Simulation summary

HfLa<sub>3</sub> (#139) / r2SCAN / bulk resistivity times mean free path along the axis where the product is largest: 13.4 ×10⁻¹⁶ Ω m²
Gd<sub>3</sub>Si<sub>2</sub>S<sub>8</sub>Br (#15) / r2SCAN / n-type DOS effective mass: 36 m_0 / N<sub>C</sub> (300 K): 5.4e+21 cm^-3 / energy difference from the first conduction band to the next with the same spin: 0.00 eV / effective hole mass: 2.2 m_0 / hole density-of-states effective mass: 4.2 m_0 / 300 K effective density of valence-band states N<sub>V</sub>: 2.1e+20 cm^-3
RaC<sub>2</sub>O<sub>4</sub>·H<sub>2</sub>O (#12) / HSE06 / theoretical energy gap: 4.92 eV
Rb2TlFeCl6 (R-3m) / HSE06 / size of the largest magnetic moment inside any iron atomic sphere: 4.09 μB
Cu4MnTe4 (I-42m) / r2SCAN / elastic constant C<sub>11</sub>: 72.5 GPa / elastic constant C<sub>12</sub>: 47.0 GPa / elastic constant C<sub>13</sub>: 46.8 GPa / elastic constant C<sub>33</sub>: 81.5 GPa / elastic constant C<sub>44</sub>: 26.0 GPa / elastic constant C<sub>66</sub>: 29.3 GPa
VCaCsS<sub>4</sub> (#11) / r²SCAN+rVV10 / n-type DOS effective mass: 2.6 m_0 / N<sub>C</sub> (300 K): 1e+20 cm^-3 / CB1–CB2 separation: 0.25 eV / effective hole mass: 1.3 m_0 / hole density-of-states effective mass: 3.1 m_0 / 300 K effective density of valence-band states N<sub>V</sub>: 1.4e+20 cm^-3
SnPtLa<sub>2</sub> (#38) / r2SCAN / small-sphere absorption in water over the 400–700 nm range: 18 μm²/μm³ / small-sphere absorption in water over the 700–1350 nm range: 5.0 μm²/μm³
AlPdFeHf (#216) / r2SCAN / unscreened intraband plasma energy: 3.38 eV / lowest plasmon energy: 16.16 eV / fraction of incident sunlight absorbed by an opaque specimen: 47 % / visible light transmittance of a 10 nm film: 29 % / mean interband ε″ (800–2500 nm): 35
Bi2TeSeCl2 (P3m1) / r²SCAN+rVV10 / mean Bi Bader volume: 24.4 Å^3 / mean Te Bader volume: 40.9 Å^3 / mean Se Bader volume: 34.7 Å^3 / mean Cl Bader volume: 31.7 Å^3
NiFeMo<sub>3</sub>N (#198) / r²SCAN + spin-orbit coupling / spin magnetization μ₀M: 0.44 T
Pt<sub>2</sub>MgLaP<sub>2</sub> (#164) / r2SCAN / volume: 18.9 Å³ per atom
AgPt<sub>2</sub>V (#123) / r2SCAN / ε<sub>2</sub>^inter(0.5 eV): 85 / ε<sub>2</sub>^inter(0.75 eV): 57 / ε<sub>2</sub>^inter(1 eV): 42 / ε<sub>2</sub>^inter(1.25 eV): 37 / ε<sub>2</sub>^inter(1.5 eV): 30 / ε<sub>2</sub>^inter(2 eV): 30
ScPd<sub>2</sub>O<sub>4</sub> (#88) / r2SCAN / reflectivity (450 nm): 30 % / reflectivity (550 nm): 23 % / reflectivity (633 nm): 20 % / reflectivity (650 nm): 20 %
CdBaO<sub>2</sub> (#62) / r2SCAN / energy offset between the first and second valence bands: 0.00 eV
indium (#166) / r2SCAN / ε<sub>2</sub>^inter(3 eV): 7.8 / ε<sub>2</sub>^inter(5 eV): 1.1
bismuth orthoborate (#33) / r2SCAN / average partial charge on bismuth by Bader partitioning: 2.05 e / average partial charge on boron by Bader partitioning: 2.40 e / average partial charge on oxygen by Bader partitioning: -1.49 e
AgMnF4·4H2O (P21/m) / r²SCAN+U+rVV10 / EFG tensor eigenvalue V<sub>zz</sub> for Ag: 10.7 ×10²¹ V/m² / Ag quadrupolar asymmetry parameter η<sub>Q</sub>: 0.40 / EFG tensor eigenvalue V<sub>zz</sub> for Mn: 10.2 ×10²¹ V/m² / Mn quadrupolar asymmetry parameter η<sub>Q</sub>: 0.11 / modulus of the manganese nuclear quadrupole coupling e²Qq/h: 81.0 MHz / highest NQR transition frequency for Mn: 24.3 MHz
V2IrB2 (Pnnm) / r2SCAN / mean V Bader volume: 8.6 Å^3 / mean Ir Bader volume: 17.1 Å^3 / mean B Bader volume: 8.1 Å^3
HfCu<sub>3</sub>Te<sub>4</sub> (#215) / r²SCAN+rVV10 / average partial charge on copper by Bader partitioning: 0.10 e / average partial charge on hafnium by Bader partitioning: 1.70 e / average partial charge on tellurium by Bader partitioning: -0.50 e
La5CuS8 (I-4) / r2SCAN / theoretical density: 5.13 g/cm^3
ScPd9Bi2 (P4/mmm) / r2SCAN (remark: metallic, and in good metals electrons carry most of the heat) / ratio of bulk to shear moduli (K/G): 2.98 / longitudinal wave velocity: 4.26 km s⁻¹ / transverse sound velocity: 2.05 km s⁻¹ / average sound velocity: 2.30 km s⁻¹ / Debye temperature: 268 K / amorphous limit of the lattice thermal conductivity: 0.71 W m-1 K-1
ZnNiSrGe<sub>2</sub> (#119) / r2SCAN / modulus of the nickel nuclear quadrupole coupling e²Qq/h: 4.17 MHz / highest NQR transition frequency for Ni: 2.09 MHz / EFG tensor eigenvalue V<sub>zz</sub> for Zn: -0.41 ×10²¹ V/m² / Zn quadrupolar asymmetry parameter η<sub>Q</sub>: 0.00 / modulus of the zinc nuclear quadrupole coupling e²Qq/h: 1.21 MHz / highest NQR transition frequency for Zn: 0.362 MHz
LiO2 (Pbca) / r2SCAN / number of 2p electrons per oxygen atom in filled states: 4.3 / occupied O 2p band centre relative to the VBM: -4.84 eV
C<sub>4</sub>H<sub>8</sub>F<sub>4</sub>O<sub>2</sub>Te (#15) / HSE06 / theoretical E<sub>g</sub>^dir: 5.30 eV / theoretical band gap with SOC: 5.16 eV / theoretical lowest direct bandgap including spin-orbit interaction: 5.19 eV